Calculated properties

TiN(111), with a full layer of O in the places of the next N, and H on one O in three versus amorphous SiO2 with 4.1 OH per nm², initial uptake of MoCl5 after the inhibitor bis(dimethylamino)dimethylsilane (100 Pa; a full layer wherever it stays), precursor at 10 Pa | transition-state theory on r2SCAN+rVV10 (no better than guessing on published processes) (remark: this method missed its lab check on sticking probabilities; first steps on ideal surfaces, not a film's selectivity; one patch of a glass that a learned potential made; the slab has a lower form; this approach missed its lab check on selectivity; uptake on oxidised TiN is rough) | log10 of the uptake rate on oxidised TiN over that on SiO2 (250 °C) 6.8